Simulation summary

At the HSEsol level, RhMnTe (space group F-43m, no. 216) shows a density of states within about 0.2 eV of the Fermi level of 0.329 states/eV per atom, a spin polarisation near the Fermi level of 51.15 % and a largest spin moment on one atom of 4.303 μB.

At the optB88-vdW level, AlAu2La2 (space group P4/mbm, no. 127) shows a density of states within about 0.2 eV of the Fermi level of 0.735 states/eV per atom.

At the DFT-LDA level, the (100) surface of BaZnInGa2 (space group Imm2) (11.3 Å film) (remark: doubtful) shows a density of states within about 0.2 eV of the Fermi level of 0.466 states/eV per atom.

At the r2SCAN meta-GGA level, a (001)-oriented LuB12 surface (space group Fm-3m, no. 225) (11.1 Å film) shows a density of states within about 0.2 eV of the Fermi level of 0.160 states/eV per atom.

At the DFT (PBEsol) level, a (110)-oriented inverse Heusler GaCoMn2 surface (8.0 Å film) (remark: doubtful) shows a density of states within about 0.2 eV of the Fermi level of 0.948 states/eV per atom, a spin polarisation near the Fermi level of 33.39 % and a largest spin moment on one atom of 3.243 μB.

According to DFT (PBEsol), a (110)-oriented InNiPtHf surface (space group F-43m, no. 216) (11.3 Å film) has a density of states within about 0.2 eV of the Fermi level of 0.584 states/eV per atom.

According to r2SCAN meta-GGA, V5Nb (space group P-3m1, no. 164) has a density of states within about 0.2 eV of the Fermi level of 1.534 states/eV per atom.

According to r2SCAN meta-GGA, Ni3La2 (space group Cmce, no. 64) has a density of states within about 0.2 eV of the Fermi level of 0.812 states/eV per atom.

According to r2SCAN meta-GGA, a (010)-oriented Co2La6N surface (space group C2/m, no. 12) (5.7 Å film) has a density of states within about 0.2 eV of the Fermi level of 0.975 states/eV per atom.

According to rev-vdW-DF2+SOC, a (110)-oriented Ni3Ir surface (space group P4/mmm, no. 123) (11.0 Å film) has a density of states within about 0.2 eV of the Fermi level of 1.773 states/eV per atom, a largest spin moment on one atom of 0.539 μB and a largest orbital moment on one atom, in size of 0.097 μB.

At the GAM level, a (101)-oriented Ru5V4Sc surface (space group P4/mmm, no. 123) (11.8 Å film) shows a density of states within about 0.2 eV of the Fermi level of 0.931 states/eV per atom.

At the DFT (PBEsol) level, a (110)-oriented Ag3IrY4 surface (space group P4/mmm, no. 123) (4.9 Å film) shows a density of states within about 0.2 eV of the Fermi level of 0.795 states/eV per atom.

According to r2SCAN meta-GGA, Ba2CoN2 (space group C2/m) has a density of states within about 0.2 eV of the Fermi level of 0.389 states/eV per atom, a spin polarisation near the Fermi level of -44.47 % and a largest spin moment on one atom of 1.037 μB.

According to HSE06 hybrid DFT, a (110)-oriented ZnLaSi surface (space group I41md, no. 109) (4.5 Å film) has a density of states within about 0.2 eV of the Fermi level of 0.482 states/eV per atom.

At the vdW-DF2 level, a (11-20)-oriented Ga5Sr surface (space group P6/mmm, no. 191) (11.4 Å film) (remark: doubtful) shows a density of states within about 0.2 eV of the Fermi level of 0.550 states/eV per atom.

According to MGGAC, a (001)-oriented TaBa2O4 surface (space group I4/mmm, no. 139) (19.9 Å film) has a density of states within about 0.2 eV of the Fermi level of 0.317 states/eV per atom.